- Ge(111), with one H on each top Ge atom, reaction Ge-H* + SiMe3(NMe2) → Ge-SiMe3* + HNMe2 (ligand exchange on a hydrogen-ended surface), 1.25 nm² surface cell: RPBE//r2SCAN+rVV10 (remark: not checked against measurements) activation barrier (from the adsorbed state) 1.48 eV, transition-state energy (relative to the separated reactants) 1.76 eV, reverse barrier (from the adsorbed products) 1.32 eV, overall barrier (largest rise from any state to a later one, desorption included) 1.76 eV
- hydroxylated (101) surface of α-cristobalite SiO2, 4.9 OH nm⁻², all single silanols, reaction O-H* + B(OEt)3 → O-B(OEt)2* + EtOH (first ligand exchange), 1.63 nm² surface cell: r2SCAN+rVV10 (remark: this method missed its lab check on barriers; a higher saddle may lie on the way) activation barrier (from the adsorbed state) 0.99 eV, transition-state energy (relative to the separated reactants) -0.10 eV, reverse barrier (from the adsorbed products) 0.91 eV, overall barrier (largest rise from any state to a later one, desorption included) 0.99 eV
- β-Si3N4(0001) terminated with 6.0 NH2 and 6.0 NH groups per nm², reaction N-SiH(NMe2)2* + H → N-SiH(NMe2)* + HNMe2 (ligand's removal by a hydrogen atom; following N-H* + SiH(NMe2)3 → N-SiH(NMe2)2* + HNMe2; the grafted Si is bonded to one NH of the surface), 1.50 nm² surface cell: HSE06-D3(BJ)//r2SCAN+rVV10 with a ωB97M-V cluster correction (remark: not checked against measurements; the saddle covers only part of the step) activation barrier (from the adsorbed state) 0.21 eV, transition-state energy (relative to the separated reactants) 0.18 eV, overall barrier (largest rise from any state to a later one, desorption included) 0.25 eV
- otherwise H-terminated Si(110), reaction SnH3* → SnH* + H2(g) (elimination from an adsorbed fragment; the group's H leaves with one of its own H atoms) at two bonded surface atoms (Si-SnH3 and Si-H), 1.25 nm² surface cell: RPBE//r2SCAN+rVV10 (remark: not checked against measurements; a higher saddle may lie on the way; the surface rearranged as it relaxed) activation barrier 1.22 eV, reverse barrier (from the adsorbed products) 0.92 eV
- OH-terminated amorphous Al2O3 (7.2 OH nm⁻²), reaction OH* + PhSH → SPh* + H2O (PhSH = benzenethiol), 1.11 nm² supercell: r2SCAN+rVV10 (remark: this method missed its lab check on barriers; a lower path may exist; one patch of a glass that a learned potential made; the slab has a lower form) activation barrier (from the adsorbed state) 0.76 eV, transition-state energy (relative to the separated reactants) -0.31 eV
- clean TiN(100), reaction Ru(EtCp)(dmpd) → Ru(EtCp)* + dmpd* (Ru(EtCp)(dmpd) = (2,4-dimethylpentadienyl)(ethylcyclopentadienyl)ruthenium) at a full inhibitor layer of trimethoxy(propyl)silane (bound by Si(nPr)(OMe)3 → SiC5H13O2* + CH3O*; 1.7 per nm²), 1.78 nm² supercell: rev-vdW-DF2//r2SCAN+rVV10 (remark: not checked against measurements; a structure isn't fully relaxed; from a constrained structure, not a true saddle; its electronic state is in doubt) activation barrier (from the adsorbed state) 5.39 eV
- 2×1 reconstruction of the clean Si(001) surface, reaction 2 As (top layer) → As2(g) + a dimer vacancy (desorption of a group V dimer) at the two atoms of one dimer (bare As and bare As), 2.36 nm² surface cell: rev-vdW-DF2//r2SCAN+rVV10 (remark: not checked against measurements; its electronic state is in doubt; no saddle was found) activation barrier 4.93 eV
- hydroxylated anatase TiO2(001), with 4.7 terminal OH per nm², reaction O-H* + O-Ti(OiPr)3* → (O)2Ti(OiPr)2* + iPrOH (later ligand exchange; following O-H* + Ti(OiPr)4 → O-Ti(OiPr)3* + iPrOH; the grafted Ti is bonded to one O and one OH of the surface), 1.28 nm² cell: r2SCAN+rVV10 (remark: this method missed its lab check on barriers) activation barrier 0.13 eV, reverse barrier (from the adsorbed products) 0.04 eV, overall barrier (largest rise from any state to a later one, desorption included) 1.53 eV